Formula; Space group; Case; observed; Method; Result
kyanite (Al2O5Si); -; -; formation enthalpy = -2593.8 kJ/mol, or -3.3604 eV/atom (kyanite, 298.15 K); r2SCAN; enthalpy of formation -3.2 eV atom⁻¹
iodyl disulfate; P21/c; F at the O position (F_O), site 4e at 0.08 0.67 0.68, in equilibrium with the phases into which the crystal would decompose; -; r²SCAN+rVV10 with HSE06 band edges; "formation energy at the VBM for charge state +1 -1.83 eV; formation energy at the VBM for charge state 0 1.14 eV; formation energy at the VBM for charge state -1 3.82 eV"
CaFe5O7; Cmcm; (130) surface, ending in CaO (out of CaO3) over 2 O, 2 Fe, 2 O (out of CaO3), 2 Fe, 2 O, 2 Fe, 2 O, 2 Fe, CaO3, 2 Fe, 2 O, 2 O, 2 Fe, CaO3 and 2 Fe, from the bulk band edges; -; r²SCAN+U; ionization potential 4.1 eV
ordered Cs0.4Rb0.6Br; C2/m; Rb interstitial (Rb_i); -; r²SCAN+rVV10 with HSE06 band edges; "(+/0) thermodynamic transition level above the valence band edge 4.99 eV; (+/0) thermodynamic transition level below the conduction band edge 0.21 eV"
alpha-Bi2Pd (001) surface; C2/m; Bi termination above Bi and Pd; -; r2SCAN; WF 4.2 eV
Mg0.875Zn0.125GeO3; R-3; random-alloy phase; -; HSE06; calculated energy band gap 5.6 eV
LiPrO2; P21/c; (001) surface, ending in O over LiPrO; -; r2SCAN; γ_surf 1.3 J m⁻²
hcp gadolinium (10-10) surface; -; Gd termination above Gd; -; r2SCAN; γ_surf 1.0 J m⁻²
olivine GeMn2S4 (100) surface; -; Mn termination above 2 S, from the bulk band edges; -; r2SCAN; ionization potential 5.9 eV
CuC4N2H4Cl2 (001) surface; C2/m; Cl termination above 2 H, from the bulk band edges; -; HSE06; ionization potential 8.1 eV
B3O9RbZn4; P2/c; neutral Rb vacancy (V_Rb), Rb-rich; -; r2SCAN; "unrelaxed defect formation energy 5.44 eV; ΔM_net 0.9 μ_B"
SrCu(OH)4·H2O (10-1) surface; P2/c; H termination above half a plane of O and Cu, from the bulk band edges; -; HSE06; ionization potential 6.2 eV